Simulation summary

Ba3CaSb2O6 (P-3m1), 121Sb Mössbauer spectrum by r²SCAN → chemical isomer shift of antimony with respect to InSb 0.98 mm/s, Sb Mössbauer quadrupole coupling constant e²qQ 9.11 mm/s, principal component of the electric field gradient at the antimony site -20.8 ×10²¹ V/m², quadrupole asymmetry parameter for antimony 0.00
ZnMn(CO3)2 (R-3) by r2SCAN+U shifted to the HSE06 gap → refractive index perpendicular to the c axis at 589 nm 1.85, refractive index along the c axis at 589 nm 1.63
LaFeSiN (P4/nmm) by r²SCAN → principal component of the electric field gradient at the silicon site -0.97 ×10²¹ V/m², quadrupole asymmetry parameter for silicon 0.00, principal component of the electric field gradient at the nitrogen site 0.34 ×10²¹ V/m², quadrupole asymmetry parameter for nitrogen 0.00, magnitude of e²qQ/h at the N site 0.170 MHz, highest N NQR frequency 0.127 MHz
Hf4PS5 (C2/m) by r²SCAN → Hf 5d partial density of states at the Fermi level per eV per Hf atom 0.59, P 3p partial density of states at the Fermi level per eV per P atom 0.043, S 3p partial density of states at the Fermi level per eV per S atom 0.12
UNiSb2 (P4/nmm) by r²SCAN → product of resistivity and electron mean free path along the least favourable axis 57.5 ×10⁻¹⁶ Ω m²
Sc3ZrC2Te2 (P3m1) by r²SCAN → Drude plasma frequency 2.97 eV, root-mean-square Fermi velocity 3.66 ×10⁵ m/s, interconnect figure of merit ρλ 21.6 ×10⁻¹⁶ Ω m², smallest intraband plasma frequency 1.01 eV, highest plasma frequency ωp in any direction 3.57 eV, resistivity × MFP along the best axis 15.1 ×10⁻¹⁶ Ω m²
ScIrPdSn (F-43m) by r²SCAN → DOS at the Fermi level (SOC included) 0.58 per eV per atom
NaGaHfCl6 (P-31c) by r2SCAN+rVV10 → me* (DOS) 2.5 m_e, Nc at room temperature 9.7e+19 cm^-3, E_CB2 − E_CB1 0.21 eV, hole mass 0.79 m_e, m*_DOS,h 0.76 m_e, VB effective density of states at room temperature 1.7e+19 cm^-3